r2SCAN with HSE06 band edges run on triclinic FeSi4As4 in P1, N_As, site 1a at 0.76 0.66 0.57 (remark: further charges may be stable) finished: ZPL energy for hole capture by the -2 charge state = 1.47 eV, relaxation energy for hole capture in charge state -2 = 0.43 eV, mean phonon energy E_ph for capture of a hole by the -2 charge state = 18 meV, lower bound on the Huang–Rhys factor S for hole capture in charge state -2 = 23.2, classical barrier for nonradiative hole capture in charge state -2 = 0.63 eV, luminescence peak if a centre of charge -2 captures a hole radiatively = 1.04 eV
r2SCAN+rVV10 run on rhombohedral GaPdCa2 in R3m finished: calculated electronic band gap = 0.00 eV
HSE06 run on beta-Ga2O3 in C2/m, Be on Ga's site next to Li on Ga's site finished: (0/−1) acceptor level above the valence band = 1.25 eV, (0/−1) acceptor level below the conduction band = 2.93 eV, (−1/−2) double acceptor level above the valence band = 1.89 eV, (−1/−2) double acceptor level below the conduction band = 2.29 eV, (−2/−3) triple acceptor level above the valence band = 2.30 eV, (−2/−3) triple acceptor level below the conduction band = 1.89 eV
r2SCAN+U run on BaMnO(BO3) in Pnma, (101) surface, ending in O (out of BaO3) over B, Ba, BaO2 (out of BaO3) and O finished: E_SS − E_V (filled surface states) = 0.31 eV, direction-averaged surface stress (tensile positive) = 0.9 N/m
HSE06 run on Zr2N2S in P63/mmc, (10-12) surface, ending in Zr over N, from the bulk band edges finished: ionisation energy = 3.75 eV
r²SCAN run on monoclinic Ni4WP16 (10-1) in C2/c, outermost layer P, subsurface Ni and 3 P finished: E_surf = 0.81 J/m²
r2SCAN+rVV10 run on orthorhombic thallium tetrathiophosphate (Tl3PS4) in Pnma, (011) facet, outermost layer S, subsurface S finished: S surface-atom displacement along the outward normal, referenced to the slab center = 0.01 Å
DD-RSH-CAM run on tetragonal hafnium zirconate (HfZrO4) in P-4m2, Al_Zr finished: (+1/−1) transition level above the valence band = 2.09 eV, (+1/−1) transition level below the conduction band = 4.85 eV
HSE06 run on ZrSiO4 in I41/amd, S migration by the vacancy mechanism, zircon-type, on O's site, paired with a vacancy of O, charge +2 finished: 3D migration barrier = 2.46 eV
r2SCAN with HSE06 band edges run on ScVO2(SeO3)2 in P21/c, Cl on O's site, site 4e at 0.42 0.06 0.13, in the growth that favours it most finished: formation energy at the VBM for charge state +1 = -0.77 eV, formation energy at the VBM for charge state 0 = 1.07 eV, formation energy at the VBM for charge state -1 = 5.08 eV
r2SCAN+rVV10 with HSE06 band edges run on cubic Ga4SbAs3 in P-43m, As_i finished: no. of unpaired electrons for defect charge +1 = 0.00, no. of unpaired electrons for defect charge 0 = 1, no. of unpaired electrons for defect charge -1 = 0.00
r²SCAN run on monoclinic AlGaO3 (20-1) in C2/m, outermost layer half a layer of Al, subsurface 2 O, from the bulk band edges finished: ionisation energy = 7.67 eV
r²SCAN run on cubic yttrium sesquioxide in Ia-3, nearest-neighbor O_i–Si_Y pair finished: metastable (+2/+1) double donor level above the valence band = 0.04 eV, metastable (−1/−2) double acceptor level above the valence band = 4.74 eV, metastable (−2/−3) triple acceptor level above the valence band = 4.21 eV
r²SCAN run on monoclinic dilead trioxide (Pb2O3) in P21/c, (001) facet, outermost layer Pb (out of PbO), subsurface O, O (out of PbO), Pb, O, O, Pb, PbO, O, O, PbO and Pb, from the bulk band edges finished: ionisation energy = 5.53 eV
r²SCAN run on aluminium nitride (AlN), nearest-neighbor Zr_Al–Be_Al pair (remark: at or just beyond a band edge in HSE06) finished: (−1/−2) double acceptor level above the valence band = 5.26 eV
DD-RSH-CAM run on orthorhombic BaSbO2F in Cmcm, V_F finished: (+1/0) donor level above the valence band = 3.98 eV, (+1/0) donor level below the conduction band = 1.36 eV, (0/−1) acceptor level above the valence band = 4.81 eV, (0/−1) acceptor level below the conduction band = 0.53 eV
r2SCAN with HSE06 band edges run on orthorhombic diruthenium trisilicide, H_i, in the growth that favours it most finished: formation energy at the VBM for charge state +1 = 0.64 eV, formation energy at the VBM for charge state 0 = 1.73 eV, formation energy at the VBM for charge state -1 = 3.57 eV
r2SCAN with HSE06 band edges run on triclinic Ba3Nb2O18P4 in P-1, O_i, in the growth that favours it most (remark: further charges may be stable) finished: formation energy at the VBM for charge state +4 = -0.08 eV, formation energy at the VBM for charge state +3 = -0.41 eV, formation energy at the VBM for charge state +2 = 0.07 eV, formation energy at the VBM for charge state +1 = 0.49 eV, formation energy at the VBM for charge state 0 = 1.74 eV, formation energy at the VBM for charge state -2 = 7.97 eV
r²SCAN run on Cu2GeSe2.267S0.733 in Imm2, random alloy finished: volume per atom = 20.7 Å^3/atom
r²SCAN run on tetragonal Co5V4Sb5 (120) in I-4, outermost layer Co5V4Sb5, subsurface Co5V4Sb5 finished: direction-averaged surface stress (tensile positive) = 1.6 N/m
r²SCAN run on orthorhombic PtNbSi (100) in Pnma, outermost layer Nb, subsurface Pt finished: WF = 3.48 eV
r2SCAN with HSE06 band edges run on alpha-silver antimony disulfide in C2/c, Ag_i finished: ZPL energy for hole capture by the -1 charge state = 1.10 eV, relaxation energy for hole capture in charge state -1 = 0.35 eV, mean phonon energy E_ph for capture of a hole by the -1 charge state = 14 meV, lower bound on the Huang–Rhys factor S for hole capture in charge state -1 = 24.7, classical barrier for nonradiative hole capture in charge state -1 = 0.41 eV, luminescence peak if a centre of charge -1 captures a hole radiatively = 0.76 eV
r²SCAN run on monoclinic ScCa2SbO6 (001) in P21/c, outermost layer Ca2O2, subsurface 2 O, from the bulk band edges finished: ionisation energy = 5.06 eV
HSE06 run on orthorhombic PtGeSe (021) in Pca21, outermost layer Se, subsurface Pt, half a layer of Ge, Se, Pt, 2 Ge and Se, from the bulk band edges finished: electron affinity = 4.68 eV